Simulation summary

BaPbZr2O6 [Pmm2, #25]
functional: DFT-PBEsol
computed direct gap E_g,dir: 3.518 eV